Computed values

elementary step CH2CH* + * → C2H2* + H* on Mo(321); rev-vdW-DF2; C-H bond length in the transition state (breaking bond): 1.39 Å; magnitude of the TS imaginary frequency with the slab atoms held fixed: 505 cm^-1; net QTAIM charge on the adsorbate in the transition state: -1.15 e; E_ZPE(TS) − E_ZPE(IS): -0.08 eV